Computed values

r²SCAN run on tetragonal Ba3SiO5 (tribarium silicate) (I4/mcm, #140), (101)-oriented surface finished: surface energy σ = 0.80 J m-2
r²SCAN run on triclinic Br1 Dy1 Mo1 O4 (P-1, #2) finished: D_calc = 5.42 g cm⁻³, ΔE vs. competing phases = -21 meV atom⁻¹